Computed values

crystal & space group & functional & remark & energy of mixing from K3VO8 and Na3VO8 in the I-42m structure [meV/atom] \\
\hline
KNa$_{2}$VO$_{8}$ & I$\bar{4}$2m, tetragonal & LDA+U & doubtful: the cell and its end members may not have kept one structure & 17.32 \\